[r²SCAN molecular dynamics] amorphous HfO2 with 6.7 OH per nm², then modified (added HF: 6.7 per nm²), recoil ejection of H2O from the surface, kick along the outward normal to the group H2O as a whole, which has no covalent bonds to the surface and whose H is outermost, 1.19 nm² cell at 0 K, one trajectory after a recoil of 1.017 eV (remark: may be off, as the trajectory didn't conserve energy well; a learned potential made the glass): change in potential energy ΔU at t = 16.3 fs = 0.19 eV, change in potential energy ΔU at t = 34.3 fs = 0.43 eV, change in potential energy ΔU at t = 56.8 fs = 0.60 eV, change in potential energy ΔU at t = 82.3 fs = 0.71 eV, change in potential energy ΔU at t = 112.3 fs = 0.81 eV
[rev-vdW-DF2] Al(C2H5)2(acac) on Al-terminated NiAl(100), acac: acetylacetonate: zero-point energy change on adsorption (ΔZPE) = -0.04 eV, Bader charge on the adsorbate (net) = -1.92 e, ΔΦ upon adsorption (1 adsorbate per 1.49 nm²) = -0.49 eV, wavenumber of the stiffest harmonic adsorbate mode = 3044 1/cm
[rev-vdW-DF2 on r²SCAN+rVV10 geometries] SrTiO3 in non-crystalline form, reaction Ti-O + H2 → Ti-H + H-O of one molecule with one Ti-O bond, at one 1.74 Å bond picked as typical, with the attacked Ti bonded to 5 O, and the leaving O to 1 Ti and 3 Sr at angles of 111°, 127° and 142° to the bond (remark: the same calculation in r2SCAN+rVV10 missed its lab check on reaction energies; a learned potential made the glass; other bonds change too; the search is unsure in glasses with a metal; reducing the cations instead may be far more favourable; the attacked bond doesn't fully break): ΔE_r with respect to the isolated gas molecule and the empty glass host (exothermic if < 0) = 0.86 eV
[rev-vdW-DF2] zinc-blende ZnS(110), with one H2S for each top Zn, a third of them split into SH and H, band of the rock of SH2 bonded to Zn (mixed with the wag of SH2 bonded to Zn; the lower in wavenumber of 2 such; 2 modes per cell) at the reacting site before the step S-H* + HfCl4 → S-HfCl3* + HCl, 1.2 nm² cell: intensity-weighted band centre (harmonic) = 590 1/cm
[RPBE//r²SCAN+rVV10] amorphous Si2N2O with 1.7 NH2, 3.4 OH and 3.4 NH per nm², etch step (*NH)2(*O)Si(OH) + HF(g) + H2O(g) → (*NH)(*O)SiF(OH) + *NH2 + H2O(g) (HF breaking the Si-N back bond, with H2O as the proton's relay), at the Si that starts bonded to O at 1.62, O at 1.66, N at 1.70 and N at 1.73 Å, whose 1.73 Å bond breaks, 1.18 nm² cell (remark: not checked against measurements; one patch of a glass that a learned potential made; one site of one small amorphous model; the surface is metastable, as it has a lower form): total adsorption energy of the two co-adsorbed reactants (negative for exothermic adsorption) = -0.85 eV
[r²SCAN+rVV10 on rescaled rev-vdW-DF2 geometries] F diffusion from a deeper to a shallower site at Ni/Si-terminated NiSi(010), axes b < a < c, 1.7 F atoms/nm², from its most stable site up to 2.15 Å deep to that on the surface (remark: not checked against measurements; metastable, as a structure with a displaced host atom lies lower; the saddle leads to a state with a displaced host atom; not the effective barrier, as the route passes a lower minimum that would trap the atom): energy of the saddle point relative to the starting site, without zero-point energy = 0.03 eV
[HSE06] Au_Si + H near the HfO2/SiO2/Si0.75Ge0.25(001) interface, Si0.75Ge0.25 pseudomorphically strained to Si, 3.0 Å into the Si0.75Ge0.25 from interface 1, the upper (001) face of Si0.75Ge0.25 against SiO2 (remark: one site in one model; not checked against measurements): detachment energy of hydrogen as a free atom, with the charge state staying at +1 = 2.11 eV, detachment energy of hydrogen as a free atom, with the charge state staying at 0 = 2.16 eV, detachment energy of hydrogen as a free atom, with the charge state staying at -1 = 1.87 eV, detachment energy of hydrogen as a free atom, with the charge state staying at -2 = 1.96 eV, binding energy relative to an isolated H atom (positive if bound) with the Fermi level at the valence band maximum of Si0.75Ge0.25 = 2.16 eV, energy released on binding a free H atom with the Fermi level in the middle of the Si0.75Ge0.25 band gap = 1.94 eV
[DD-r²SCAN] bromellite (beryllium monoxide), substitutional boron impurity at the beryllium site (B_{Be}), net spin 1 μB at charge 0 and 0 μB at charge -1 (remark: one charge is never the lowest (negative U)): acceptor ionization energy (-1/0) = 8.11 eV, (-1/0) level's depth below the conduction band minimum = 3.60 eV